DFT results

r²SCAN+SOC predicts that dititanium carbide (P-3m1) has an average volume per atom of 13.3 Å3/atom. DFT (PBEsol) gives pyrite-type platinum dibismuthide (Pa-3) a density of states N(E) averaged over approximately E_F ± 0.4 eV of 0.384 states/eV per atom. HSE06 hybrid DFT gives the barium tantalum oxide Ba2TaO4 (I4/mmm) an average volume per atom of 16.0 Å3/atom. HSE06 hybrid DFT predicts that the lanthanum molybdenum sulfide La6MoS12 (R-3) has a formation energy per atom of -1.90 eV per atom.